Calculated properties

According to r2SCAN+rVV10, FeNi14Si in P4/mmm has a density of states within about 0.4 eV of the Fermi level of 0.975 states/eV per atom, a spin polarisation near the Fermi level of -64.59 % and a largest spin moment on one atom of 3.146 μB.
At the HSE06 hybrid DFT level, Co3AgPd2Sb6 in R-3 shows a calculated band gap of 0.0 eV.
At the HSE06 hybrid DFT level, sodium on the barium site (NaBa) in Ba2LaRuO6 in P-1 (1 in 6) (remark: not the ground state; doubtful) shows a calculated widest gap near the Fermi level of 0.683 eV.
At the DFT-LDA level, Al8C3N4 in R-3m shows a density of states within about 0.4 eV of the Fermi level of 0.085 states/eV per atom.